Calculated properties

ordered SnGe2PbSe0.5S3.5 in Cm; rVV10; avg. NN distance (Se) 2.548 angstrom; avg. NN distance (S) 2.484 angstrom
PbGe3STeSe2 in Pm; rev-vdW-DF2; avg. NN distance (Se) 2.586 angstrom; avg. NN distance (Te) 2.784 angstrom
ordered Na3BSe2.5S0.5 in P1; r2SCAN; avg. NN distance (Se) 1.985 angstrom
thorium triselenide (ThSe3) in P2_1/m; r²SCAN+D3(BJ); avg. NN distance (Se) 2.572 angstrom
RbBSe3 in P21/c; r2SCAN; avg. NN distance (Se) 2.061 angstrom
ordered Sb2Se0.75S2.25 in Pm; PBE+D3(BJ); avg. NN distance (Se) 2.713 angstrom; avg. NN distance (S) 2.543 angstrom
AgCs5Se2S in Cm; PBE; avg. NN distance (Se) 2.693 angstrom; avg. NN distance (S) 2.522 angstrom